Computed values

Q: What does vdW-DF2 give for tetragonal MgIn2GeN4 in I-42m?
A: The volume per atom is 14.8 Å³/atom.

Q: What does HSE06 hybrid DFT give for Sr2Mg2CdAgSn4 in C222?
A: The isotropic aggregate VS is 2.106 km/s and the θD from the mean sound velocity is 231.2 K.

Q: What does PET-OMat-S (machine-learned potential) give for ZrSiC2 in P63mc (-2.25% biaxial strain in the (0001) plane)?
A: The volume per atom is 13.1 Å³/atom.

Q: What does HSE06 hybrid DFT give for tetragonal Na2AlGaSe4 in I-42m (remark: doubtful: it includes the strain energy of another functional's geometry)?
A: The excess enthalpy over a mechanical mixture of I4/mcm NaAlSe2 and I4/mcm NaGaSe2 is 0.888 meV/atom.

Task: estimate the DFT (PBEsol) result for ScTiSnN in P-3m1.
Answer: lowest zone-center optical phonon frequency (negative if imaginary) 66.31 1/cm, ρab (phonon-limited, 300 K) 14.44 μΩ cm, phonon-limited electrical resistivity ρc at 300 K 59.30 μΩ cm, electron-phonon coupling strength λ 0.275 and conduction-electron mean free path at 300 K 8.713 nm

Q: What does rVV10 give for tetragonal CuGeAs2 in I-42d?
A: The calculated band-gap energy is 0.00 eV.

Task: estimate the r2SCAN meta-GGA result for orthorhombic Zn4Al in Cmmm.
Answer: E_f 0.10 eV atom⁻¹

Q: What does MS0 give for rhombohedral InAlS3 in R3m (remark: doubtful)?
A: The harmonic mean of the directional hole effective masses is 0.861 m_e.

Task: estimate the DFT (PBEsol) result for triclinic In2AlGaTe6 in P1 (remark: doubtful).
Answer: electron effective mass m* 0.31 m_e

Q: What does r2SCAN meta-GGA give for HgScOSe in C2/m?
A: The harmonic mean of the directional hole effective masses is 0.594 m_e, the Voigt–Reuss–Hill shear modulus is 22.15 GPa, the E_Hill is 57.21 GPa, the νH is 0.292 and the longitudinal wave speed cL in a polycrystal is 3.208 km/s.

Task: estimate the r2SCAN meta-GGA result for BiTeF in P63mc (-2% biaxial strain in the (0001) plane).
Answer: static relative permittivity 31.2

Q: What does r2SCAN meta-GGA give for Ti2TaWN2 in P4mm?
A: The average DOS within approximately ±0.2 eV of the Fermi level is 0.844 states/eV per atom, the direction-averaged Drude plasma frequency is 4.665 eV, the in-plane Drude plasma frequency is 5.573 eV, the ωp ∥ c is 1.782 eV, the orientationally averaged ρλ figure of merit is 8.726 10⁻¹⁶ Ω m² and the ρλ figure of merit for basal-plane transport is 6.224 10⁻¹⁶ Ω m².

Task: estimate the PET-MAD-S 1.6 (machine-learned potential) result for trigonal ordered Cd0.875Hg0.125Te in P3m1.
Answer: Voigt–Reuss–Hill shear modulus 13.46 GPa, E_Hill 36.13 GPa, C11 57.60 GPa, C12 30.89 GPa, C13 25.19 GPa and C33 66.14 GPa

Q: What does MACE-MPA-0 (machine-learned potential) give for rhombohedral InGa6P7 in R3m ((0001)-plane biaxial strain: -1%)?
A: The volume per atom is 21.4 Å³/atom.

Task: estimate the DFT-LDA result for hexagonal Cu3N in P6322 (in the unit cell of Ni3N).
Answer: average DOS within approximately ±0.2 eV of the Fermi level 0.369 states/eV per atom

Q: What does r²SCAN+SOC give for orthorhombic TiRuC in Pmn21?
A: The calculated band-gap energy is 0.00 eV.